First-principles data

Q: What does r²SCAN + harmonic transition-state theory give for a Ge dangling bond (backed by three O) near the interface of GeO2 on Ge(001) (3.7 Å into the amorphous GeO2 from interface 2, total charge 0, reaction: Ge-H + HCl → Ge-Cl + H2) (remark: one path at one site in one model; an end point may not be fully relaxed; the reactants have a lower arrangement; only H's modes are counted; no tunnelling; not checked against measurements)?
A: The forward-rate isotope ratio, H over D, at T = 125 °C is 2.6 and the forward-rate isotope ratio, H over D, at T = 400 °C is 2.0.

Task: estimate the r²SCAN + harmonic transition-state theory result for a Si dangling bond (Si₂Ge back-bonds) near the interface of SiO$_{2}$ with Si$_{0.5}$Ge$_{0.5}$(001) strained to the Si lattice (0.8 Å into the Si0.5Ge0.5 from interface 2, total charge 0, reaction: Si• + HCl → Si-Cl + H) (remark: one path at one site in one model; a route with other bond changes is lower; the released atom ends up bonded, not free; more than one step, with one saddle converged; only H's modes are counted; no tunnelling; not checked against measurements).
Answer: forward-rate isotope ratio, H over D, at T = 125 °C 3.4, forward-rate isotope ratio, H over D, at T = 400 °C 2.2, KIE (k$_{H}$/k$_{D}$) of the reverse reaction at 125 °C 2.8 and KIE (k$_{H}$/k$_{D}$) of the reverse reaction at 400 °C 1.9

Q: What does r²SCAN+rVV10 + harmonic transition-state theory give for an O vacancy near the interface of amorphous Al2O3 on SnO(001) (2.7 Å into the amorphous Al2O3 from interface 1, total charge 0, reaction: the O vacancy + H2 → 2 H on its cations) (remark: one path at one site in one model; only H's modes are counted; no tunnelling; not checked against measurements)?
A: The forward-rate isotope ratio, H over D, at T = 125 °C is 1.8 and the forward-rate isotope ratio, H over D, at T = 400 °C is 1.9.

Q: What does r²SCAN + harmonic transition-state theory give for a near-interface Ge dangling-bond defect backed by one Ge and two Si at SiO$_{2}$ on relaxed Si$_{0.25}$Ge$_{0.75}$(001) (0.9 Å into the Si0.25Ge0.75 from interface 1, total charge 0, reaction: Ge• + H2O → Ge-OH + H) (remark: one path at one site in one model; the released atom ends up bonded, not free; only H's modes are counted; no tunnelling; not checked against measurements)?
A: The forward-rate isotope ratio, H over D, at T = 125 °C is 6.8 and the forward-rate isotope ratio, H over D, at T = 400 °C is 3.1.

Q: What does r²SCAN + harmonic transition-state theory give for a Si dangling bond (backed by two Ge and one Si) near the interface of HfO2/SiO2 on Si0.75Ge0.25(001) strained to Si (0.6 Å into the Si0.75Ge0.25 from interface 4, the lower (001) face of Si0.75Ge0.25 against SiO2, total charge +1, reaction: Si-H → H in one of that atom's back bonds) (remark: one path at one site in one model; a carrier stays in the bands, so the reacting atoms have another charge; only H's modes are counted; no tunnelling; the same calculation in HSE06 missed its lab check)?
A: The forward-rate isotope ratio, H over D, at T = 125 °C is 1.8, the forward-rate isotope ratio, H over D, at T = 400 °C is 1.6, the KIE (k$_{H}$/k$_{D}$) of the reverse reaction at 125 °C is 1.3 and the KIE (k$_{H}$/k$_{D}$) of the reverse reaction at 400 °C is 1.4.

Task: estimate the r²SCAN + harmonic transition-state theory result for an As3≡Ga• dangling bond near the Al$_{2}$O$_{3}$/In$_{0.5}$Ga$_{0.5}$As(110) interface (1.2 Å into the In0.5Ga0.5As from interface 1, the upper (110) face of In0.5Ga0.5As against Al2O3, total charge 0, reaction: Ga• + H2O → Ga-OH + H) (remark: one path at one site in one model; the released atom ends up bonded, not free; a carrier stays in the bands, so the reacting atoms have another charge; only H's modes are counted; no tunnelling; not checked against measurements).
Answer: forward-rate isotope ratio, H over D, at T = 125 °C 4.6, forward-rate isotope ratio, H over D, at T = 400 °C 2.5, KIE (k$_{H}$/k$_{D}$) of the reverse reaction at 125 °C 2.2 and KIE (k$_{H}$/k$_{D}$) of the reverse reaction at 400 °C 1.8